First-principles data

- Cs3Ga13As10 (cesium gallium arsenide) (R-3): DFT (r2SCAN) energy above competing phases 44 meV/atom
- Ga6In9K2O24Tl (C2/m): DFT (r2SCAN) energy above competing phases 45 meV/atom
- OsSeTe (P213): r2SCAN+rVV10 energy above competing phases 20 meV/atom
- ordered Hf0.5Zr1.5O3 (Cmm2): DFT (r2SCAN) energy above competing phases 57 meV/atom, states at Fermi level 0.13 per eV per atom
- B2Ba2CaO6 (C2/m): DFT (r2SCAN) energy above competing phases -35 meV/atom
- CsSc16Hf6Te36 (cesium scandium hafnium telluride) (P2/m): r2SCAN+rVV10 energy above competing phases 25 meV/atom, states at Fermi level 0.17 per eV per atom
- Sc2ReSi2 (scandium rhenium silicide) (P4/mbm): DFT (r2SCAN) energy above competing phases 6 meV/atom, states at Fermi level 0.39 per eV per atom
- intermetallic Nb6AuBi (Cmcm): DFT (r2SCAN) (remark: with spin-orbit coupling) energy above competing phases 100 meV/atom
- NiV2O6 (nickel vanadium oxide) (Pmc21): r2SCAN+U energy above competing phases 22 meV/atom
- Sc7As3S6 (P-31m): DFT (r2SCAN) energy above competing phases 19 meV/atom
- Cu3Mg16O19 (copper magnesium oxide) (P1): r2SCAN+U energy above competing phases 22 meV/atom
- Ba3Hf5O13 (barium hafnium oxide) (Pmma): DFT (r2SCAN) energy above competing phases 48 meV/atom